DFT results

Compound, Symmetry, System, Method, Remark, Result
In3Al3As3N2Sb, Cm, -, GGA-PBEsol, -, average volume per atom 21.1 Å3/atom
Sr2YAgSe4, P2/m, at 2 GPa, r²SCAN, -, average volume per atom 26.4 Å3/atom
Al4SnO8, C2/m, -, PBEsol+D3, -, effective mass of electrons 0.41 m0
NiPdIn2, P4/mmm, -, LDA, -, average volume per atom 15.6 Å3/atom
SrPdF6, Fm-3m, "+3% biaxial strain in the (001) plane, other dimensions held", r²SCAN, -, static dielectric constant ε0 5.1
Y4Sc, I4/m, on the lattice of La4Sc, r²SCAN, -, electrical resistivity at 300 K 95.5 uOhm cm
CaAu2Si2, I4/mmm, on the lattice of CaAu2Ge2, HSE, without LO-TO splitting, highest Γ-point phonon frequency 378 1/cm
Y2AsPSe8, C2, -, r2SCAN+D3(BJ), doubtful, static dielectric constant ε0 19.8
VTa2N3, R32, -, HSE12, -, "near-Fermi-level density of states (DOS, window half-width ≈ 0.2 eV) 0.021 states/eV per atom"
Ag2ScBO4, I-4, -, RPA@r2SCAN, -, ΔEf -1.94 eV/atom
NbOsP, F-43m, -, HSE, -, average volume per atom 16.6 Å3/atom
SrLaPd2, P4/mmm, -, PET-MAD-S 1.6 (machine-learned potential), -, VRH shear modulus G 17.93 GPa; E_VRH 48.21 GPa; stiffness matrix element C11 88.61 GPa; stiffness matrix element C12 37.35 GPa; stiffness matrix element C13 28.63 GPa; stiffness matrix element C33 97.77 GPa
Sc3Co2PdAg3Zn3, Imm2, -, r²SCAN, -, average bond length from Co to its 8 closest atoms 2.733 Å
NaLi2ScP2, P-3m1, -, PBEsol+SOC, -, average volume per atom 16.4 Å3/atom
B4NP2As, Cm, -, N12, -, ΔEf -0.24 eV/atom
In5NP3As, Imm2, -1% uniaxial strain along [100], GGA-PBEsol, -, min. optical phonon freq. at Γ (imag. as negative) 43.05 1/cm
Ba2Au2In, Immm, -, PET-MAD-S 1.6 (machine-learned potential), without LO-TO splitting, highest Γ-point phonon frequency 99 1/cm
CaCuF6, R-3, -, r²SCAN, "doubtful: the average over energy may be far from the value at the Fermi level itself, and can even change the other way", "near-Fermi-level density of states (DOS, window half-width ≈ 0.2 eV) 0.647 states/eV per atom"
Cd2Si2PSbAs2, C2, -, r²SCAN, -, "unit cell dimension a 12.41 Å; lattice constant b 5.963 Å; lattice constant c 5.994 Å; mass density 4.909 g/cc; ⟨dNN⟩ 2.405 Å; ∠(a, c) of the conventional cell 117.2 °"
Ge4S2SeTe, Cm, -, GGA-PBEsol, -, compression modulus 45 GPa
MoW3O12, Pm, -, GGA-PBEsol, doubtful, harmonic mean of the directional hole effective masses 1.592 m0
Hg5S3SeTe, R3m, -, Stillinger-Weber (force field), -, stiffness matrix element C44 18.13 GPa; Poisson's ratio νH in the Hill approximation 0.351; polycrystalline P-wave velocity 3.221 km s⁻¹; vt (polycrystal) 1.542 km s⁻¹; Debye temperature from elastic constants 171.8 K
Ba2Bi2O2Te3, C2/m, -, GGA-PBEsol, doubtful, harmonic mean of the directional hole effective masses 0.315 m0
indium niobate, P2_12_12, -, GW (G₀W₀@r2SCAN), -, calculated band-gap energy 3.63 eV
RbNa2As, Fm-3m, -, revPBE0, -, average volume per atom 27.5 Å3/atom
InGa3PSb3, P3m1, -3% uniaxial strain along [1-100], PBEsol+D3(BJ), -, "near-Fermi-level density of states (DOS, window half-width ≈ 0.2 eV) 0.088 states/eV per atom"
Sb2Ti4O11, C2/m, -, r²SCAN, -, min. optical phonon freq. at Γ (imag. as negative) -158.0 1/cm
TaNb2Au6In3, Cmmm, -, GGA-PBEsol, -, average volume per atom 18.1 Å3/atom
Ti2NiPd, P4mm, -, LDA, -, ΔEf -0.43 eV/atom
In2Al5As7, I-4m2, -, GGA-PBEsol, -, compression modulus 67 GPa
Pb2MgSnTe4, R-3m, -, r²SCAN, -, ΔEf -0.55 eV/atom
La2AuAg3, Pmm2, at 2 GPa, GGA-PBEsol, -, average volume per atom 22.6 Å3/atom